Computed values

gaseous GaH2(NHMe) (name: dihydrido(methylamido)gallium) was studied in ωB97M-V//ωB97X-D3(BJ) (remark: the ion is at best metastable), where its Ga(4p) character of the attached electron's orbital at the anion's equilibrium geometry equals 64 %, its Ga(4s) character of the attached electron's orbital at the anion's equilibrium geometry equals 12 %, its N(2p) character of the attached electron's orbital at the anion's equilibrium geometry equals 10 %, its H(1s) character of the attached electron's orbital at the anion's equilibrium geometry equals 7 %, its excess-electron MO fraction outside the free atoms' occupied AO shells (optimized anion) equals 6 % and its excess-electron orbital RMS radius (optimised anion) equals 2.3 Å.
Within ωB97M-V//ωB97X-D3(BJ), gaseous Ga(vinyl)3 (name: trivinylgallium) is found to have a Ga(4p) character of the attached electron's orbital at the anion's equilibrium geometry of 52 %, a C(2p) character of the attached electron's orbital at the anion's equilibrium geometry of 29 %, a Ga(4s) character of the attached electron's orbital at the anion's equilibrium geometry of 9 %, an excess-electron MO fraction outside the free atoms' occupied AO shells (optimized anion) of 7 % and an excess-electron orbital RMS radius (optimised anion) of 2.4 Å.
Within ωB97M-V//ωB97X-D3(BJ), gaseous GaH(OEt) (name: ethoxohydridogallium) is found to have a Ga(4p) character of the attached electron's orbital at the anion's equilibrium geometry of 45 %, a Ga(4s) character of the attached electron's orbital at the anion's equilibrium geometry of 28 %, a H(1s) character of the attached electron's orbital at the anion's equilibrium geometry of 20 % and an excess-electron orbital RMS radius (optimised anion) of 2.0 Å.
gaseous GaH(OMe)2 (name: hydridodimethoxogallium) was studied in ωB97M-V//ωB97X-D3(BJ), where its Ga(4p) character of the attached electron's orbital at the anion's equilibrium geometry equals 46 %, its Ga(4s) character of the attached electron's orbital at the anion's equilibrium geometry equals 22 %, its O(2p) character of the attached electron's orbital at the anion's equilibrium geometry equals 14 %, its H(1s) character of the attached electron's orbital at the anion's equilibrium geometry equals 9 %, its excess-electron MO fraction outside the free atoms' occupied AO shells (optimized anion) equals 8 % and its excess-electron orbital RMS radius (optimised anion) equals 2.0 Å.
gaseous GaMe2I (name: iododimethylgallium) was studied in ωB97M-V//ωB97X-D3(BJ), where its Ga(4p) character of the attached electron's orbital at the anion's equilibrium geometry equals 42 %, its Ga(4s) character of the attached electron's orbital at the anion's equilibrium geometry equals 21 %, its C(2p) character of the attached electron's orbital at the anion's equilibrium geometry equals 10 %, its I(5p) character of the attached electron's orbital at the anion's equilibrium geometry equals 8 %, its H(1s) character of the attached electron's orbital at the anion's equilibrium geometry equals 5 % and its excess-electron MO fraction outside the free atoms' occupied AO shells (optimized anion) equals 9 %.
Within ωB97M-V//ωB97X-D3(BJ), gaseous GaMe2Et (name: ethyldimethylgallium) (remark: the ion is at best metastable) is found to have a Ga(4p) character of the attached electron's orbital at the anion's equilibrium geometry of 59 %, a Ga(4s) character of the attached electron's orbital at the anion's equilibrium geometry of 13 %, a C(2p) character of the attached electron's orbital at the anion's equilibrium geometry of 7 %, a H(1s) character of the attached electron's orbital at the anion's equilibrium geometry of 7 %, an excess-electron MO fraction outside the free atoms' occupied AO shells (optimized anion) of 10 % and an excess-electron orbital RMS radius (optimised anion) of 2.4 Å.
Within ωB97M-V//ωB97X-D3(BJ), gaseous Ga(OSiH3) (name: (siloxo)gallium) (remark: more diffuse functions might bind the anion more; the ion is at best metastable) is found to have a Ga(4p) character of the attached electron's orbital at the anion's equilibrium geometry of 95 % and an excess-electron orbital RMS radius (optimised anion) of 2.8 Å.
gaseous GaHBr (name: bromohydridogallium) was studied in ωB97M-V//ωB97X-D3(BJ), where its Ga(4p) character of the attached electron's orbital at the anion's equilibrium geometry equals 36 %, its Ga(4s) character of the attached electron's orbital at the anion's equilibrium geometry equals 28 %, its H(1s) character of the attached electron's orbital at the anion's equilibrium geometry equals 20 %, its Br(4p) character of the attached electron's orbital at the anion's equilibrium geometry equals 13 % and its excess-electron orbital RMS radius (optimised anion) equals 2.1 Å.
gaseous GaMe2(NH2) (name: amidodimethylgallium) was studied in ωB97M-V//ωB97X-D3(BJ) (remark: the ion is at best metastable), where its Ga(4p) character of the attached electron's orbital at the anion's equilibrium geometry equals 41 %, its Ga(4s) character of the attached electron's orbital at the anion's equilibrium geometry equals 16 %, its N(2p) character of the attached electron's orbital at the anion's equilibrium geometry equals 8 %, its H(1s) character of the attached electron's orbital at the anion's equilibrium geometry equals 7 %, its C(2p) character of the attached electron's orbital at the anion's equilibrium geometry equals 5 % and its excess-electron MO fraction outside the free atoms' occupied AO shells (optimized anion) equals 20 %.
Within ωB97M-V//ωB97X-D3(BJ), gaseous GaEt3 (name: triethylgallium (TEGa)) (remark: the ion is at best metastable) is found to have a Ga(4p) character of the attached electron's orbital at the anion's equilibrium geometry of 55 %, a Ga(4s) character of the attached electron's orbital at the anion's equilibrium geometry of 13 %, a H(1s) character of the attached electron's orbital at the anion's equilibrium geometry of 8 %, a C(2p) character of the attached electron's orbital at the anion's equilibrium geometry of 8 %, an excess-electron MO fraction outside the free atoms' occupied AO shells (optimized anion) of 11 % and an excess-electron orbital RMS radius (optimised anion) of 2.3 Å.